When AlZr2Sc (space group P4/mmm) is calculated with optPBE-vdW, the softest optical mode frequency at q = 0 (negative if unstable) is 160.6 1/cm.
We ran r2SCAN-L on La2PtAl3 (space group R-3m) (at 1 GPa) (remark: doubtful: the cell isn't fully relaxed) and found that its V/N is 20.8 Å^3/atom.
We ran HISS on Ti2LaSi2N (space group I4/mmm) (remark: without LO-TO splitting) and found that its highest Γ-point phonon frequency is 1009 1/cm.
We ran DFT (PBEsol) on AlGa2P2Sb (space group I-4m2) and found that its m_e* is 0.10 m_0.
When InLu2S (space group R-3m) is calculated with DFT (r2SCAN), the V/N is 23.0 Å^3/atom.
We ran PET-OMat-S (machine-learned potential) on Y2AlC (space group R-3m) and found that its enthalpy of formation is -0.30 eV per atom.
When Cs2Na2SeTe (space group P4mm) is calculated with DFT (r2SCAN), the unit cell dimension a is 5.152 Å, the cell parameter along the c axis is 8.393 Å, the crystallographic density D_x is 3.864 g/cm³ and the mean nearest-neighbour (NN) spacing is 3.274 Å.
When Ge7Si3 (space group R3m) is calculated with r2SCAN+SOC (remark: doubtful: it includes the strain energy of another functional's geometry), the enthalpy of formation is 0.01 eV per atom.